low-density non-crystalline InGaZnO4 (mass density 4.75 g/cm³), O atom (neighbours Ga at 1.77 Å (which has 4 O), Ga at 1.79 Å (4 O); 2.46 Å from the defect) at an O vacancy (charge 0; the missing O was bonded to 1 In, 2 Ga and 1 Zn; nearest metals Ga at 1.6 Å, In at 2.1 Å, Ga at 2.2 Å, Zn at 2.5 Å and Ga at 2.9 Å)
functional: LAK on r2SCAN geometries
remark: such values missed their lab check; a learned potential made the glass
oxygen-17 quadrupolar coupling C_Q: -5.33 MHz
electric field gradient asymmetry parameter: 0.34